DFT results

Crystal  Space group  Case  Theory  Calculated lowest direct bandgap [eV]  measured
Ga2Al2AsP3  Fmm2, no. 42  -  PBEsol+D3(BJ)  1.567  -
2H-SiC  -  -1.2% equibiaxial strain in (10-10)  AM05  3.772  unstrained SiC (cubic, F-43m): smallest direct gap = 6.0 eV (300 K)
Cs2TaNbO6  Pmm2, no. 25  -  DFT (PBEsol)  2.686  -
Pb2ZrSnO6  P4/mmm, no. 123  external pressure of 16 GPa  PBE0@PBE  4.257  -